Calculated properties

Formula & Space group & Functional & Remark & Highest-frequency Γ mode without LO–TO splitting [cm⁻¹] \\
\hline
PtNi3Al6 & P3m1, #156 & MACE-MPA-0 (machine-learned potential) & without LO-TO splitting & 369 \\
Fe2CoPt3 & P2/m, #10 & SevenNet-0 (machine-learned potential) & without LO-TO splitting & 186 \\